{"compound": "Hf₂TiN₂", "space_group": "R3̄m", "method": "HSE", "calculated band gap [eV]": 0.0}
{"compound": "RuNi₂Si₃", "space_group": "P4/mmm", "system": "in the RuNi₂Ga₃ lattice", "method": "r²SCAN", "calculated band gap [eV]": 0.0}
{"compound": "WMoSiGe₃", "space_group": "Cm", "method": "r²SCAN", "lowest optical phonon at the zone centre (negative if imaginary) [cm⁻¹]": 124.8}
{"compound": "Fr₂Li₃IBr₄", "space_group": "Cm", "method": "SOGGA", "energy of mixing from Fr2Li3I5 and Fr2Li3Br5 in the C2/m structure [meV/atom]": 1.699}
{"compound": "In₃TaS₄", "space_group": "I4̄3m", "method": "PET-OMat-S (machine-learned potential)", "energy of formation [eV/atom]": -0.6}
{"compound": "Mg₂SiO₄", "space_group": "Cmc2₁", "system": "under biaxial strain of +2.4% in the (001) plane", "method": "HSE12", "calculated smallest direct gap [eV]": 6.878, "expt.": "unstrained Mg2SiO4 (forsterite, Pnma): band gap 8.7 eV (300 K, normal-incidence specular reflectance)"}
{"compound": "AgAlTe₂", "space_group": "I4̄2d", "system": "at 4 GPa", "method": "GGA-PBEsol", "calculated smallest direct gap [eV]": 1.384, "expt.": "AgAlTe2 (chalcopyrite, I-42d) at ambient pressure: band gap 2.27 eV (300 K)"}
{"compound": "GeAl₂ZrO₆", "space_group": "P3̄m1", "method": "r²SCAN+rVV10", "volume [Å³/atom]": 11}
{"compound": "Sc₃SiC", "space_group": "Pm3̄m", "method": "r²SCAN", "volume [Å³/atom]": 17}
{"compound": "HfTiPtS6", "space_group": "P3m1", "method": "HSE", "remark": "doubtful: it includes the strain energy of another functional's geometry", "energy of formation [eV/atom]": -1.2}
{"compound": "BaPtP2", "space_group": "P2/m", "method": "HSE", "remark": "without LO-TO splitting", "top optical phonon [cm-1]": 416}
{"compound": "9R-BaRuO3", "space_group": "R-3m", "system": "+1.6% uniaxial strain along [0001], other dimensions held", "method": "HSE12s+SOC", "remark": "doubtful", "calculated band gap [eV]": 0.2}